Crystal; Symmetry; Functional; Average distance between Zr and its 9 nearest neighbours [Å]
HZO (HfZrO4); Pmn21; r²SCAN; 2.274